Simulation summary

Calculations on O substituting for N (site 2 of 3) in Cr3N2 (space group C2/m) (1 in 18) with r²SCAN+rVV10 (remark: doubtful: it includes the strain energy of another functional's geometry) yield a substitution energy of -0.84 eV.